1. tetragonal AGS, +3% [100] uniaxial strain: PBEsol energy relative to the unstrained cell 2.357 meV/atom, uniaxial stress, positive in tension 1.273 GPa
2. Ni2Mn3Cr (Amm2, No. 38), (001) plane strained biaxially by +0.8%: MEAM (force field) energy relative to the unstrained cell 1.014 meV/atom, mean in-plane stress, positive in tension 1.681 GPa
3. B2 MnNi (Pm-3m, No. 221), +2% [001] uniaxial strain, lateral dimensions fixed: MEAM (force field) energy relative to the unstrained cell 1.289 meV/atom, uniaxial stress, positive in tension 1.643 GPa
4. CuY2Ge6 (Amm2, No. 38), +2% [010] uniaxial strain, lateral dimensions fixed: PET-OMat-S (machine-learned potential) energy relative to the unstrained cell 2.967 meV/atom, uniaxial stress, positive in tension 2.367 GPa
5. AlGa3PAs3 (Pmm2, No. 25), -3% [100] uniaxial strain: PBEsol+D3(BJ) energy relative to the unstrained cell 7.604 meV/atom, uniaxial stress, positive in tension -3.764 GPa
6. Zn8S5Se2Te (P3m1, No. 156), (0001) plane strained biaxially by -1.5%: Stillinger-Weber (force field) energy relative to the unstrained cell 5.242 meV/atom, mean in-plane stress, positive in tension -2.543 GPa
7. hexagonal-diamond Ge (P63/mmc), +3% shear strain between [0001] and [1-100]: AM05 energy relative to the unstrained cell 2.483 meV/atom, shear stress 1.121 GPa
8. HgZnSSe (P3m1, No. 156), (10-10) plane strained biaxially by -3%: vdW-DF-C09 energy relative to the unstrained cell 9.902 meV/atom, mean in-plane stress, positive in tension -2.296 GPa
9. Ir3SmB (Pm-3m, No. 221), +1.5% biaxial strain in (001), no Poisson relaxation: PET-OMat-S (machine-learned potential) energy relative to the unstrained cell 10.36 meV/atom, mean in-plane stress, positive in tension 6.901 GPa
10. ZnHg5Se5Te (P3, No. 143), (0001) plane strained biaxially by +3%: PET-MAD-S 1.6 (machine-learned potential) energy relative to the unstrained cell 13.09 meV/atom, mean in-plane stress, positive in tension 2.315 GPa
11. Zn2CdO3 (P3m1, No. 156), (10-10) plane strained biaxially by +2.25%: MACE-MPA-0 (machine-learned potential) energy relative to the unstrained cell 6.902 meV/atom, mean in-plane stress, positive in tension 3.585 GPa
12. Co2UGe2 (I4/mmm, No. 139), +2.4% biaxial strain in (001), no Poisson relaxation: HSE06 (remark: doubtful) energy relative to the unstrained cell 4.948 meV/atom, mean in-plane stress, positive in tension 1.699 GPa
13. Bi2InAlSc8N4 (Imm2, No. 44), +3% biaxial strain in (001), no Poisson relaxation: PET-OMAD-S (machine-learned potential) energy relative to the unstrained cell 21.00 meV/atom, mean in-plane stress, positive in tension 6.208 GPa
14. Ga5Al2Sb7 (I-4m2), -2.4% uniaxial strain along [001]: PBEsol energy relative to the unstrained cell 2.933 meV/atom, uniaxial stress, positive in tension -1.284 GPa
15. GaScY6N8 (P2/m, No. 10), (001) plane strained biaxially by +3%: PBEsol energy relative to the unstrained cell 26.82 meV/atom, mean in-plane stress, positive in tension 10.38 GPa
16. ScY3O6 (R3, No. 146), +1.6% [0001] uniaxial strain, lateral dimensions fixed: PBEsol energy relative to the unstrained cell 2.001 meV/atom, uniaxial stress, positive in tension 2.959 GPa
17. Hg2GeTe4 (I-4, No. 82), (100) plane strained biaxially by -2%: PBEsol energy relative to the unstrained cell 3.364 meV/atom, mean in-plane stress, positive in tension -0.859 GPa
18. W7Ti2 (P-3m1, No. 164), +1.2% [1-100] uniaxial strain: EAM (force field) energy relative to the unstrained cell 2.335 meV/atom, uniaxial stress, positive in tension 3.797 GPa
19. Ga2In2BAs5 (Cm, No. 8), -2% [100] uniaxial strain: PBEsol energy relative to the unstrained cell 3.556 meV/atom, uniaxial stress, positive in tension -2.487 GPa
20. Al2GaIn5N2P6 (Cm, No. 8), -2% [001] uniaxial strain: r²SCAN energy relative to the unstrained cell 2.770 meV/atom, uniaxial stress, positive in tension -2.138 GPa
21. Ti2WS2Se4 (P3m1, No. 156), (0001) plane strained biaxially by -1%: PET-OMat-S+D3(BJ) (machine-learned potential) energy relative to the unstrained cell 2.647 meV/atom, mean in-plane stress, positive in tension -2.124 GPa
22. Cu2Mg2Ba3As4 (P-3m1, No. 164), +1% [11-20] uniaxial strain: PBEsol energy relative to the unstrained cell 0.682 meV/atom, uniaxial stress, positive in tension 0.880 GPa
23. PbInZn4Hf6 (I4/mmm, No. 139), (001) plane strained biaxially by +2%: PBEsol (remark: doubtful) energy relative to the unstrained cell 5.668 meV/atom
24. Sc8C2N2Se3S (C2/m, No. 12), (001) plane strained biaxially by -3%: SevenNet-l3i5 (machine-learned potential) energy relative to the unstrained cell 20.56 meV/atom, mean in-plane stress, positive in tension -7.265 GPa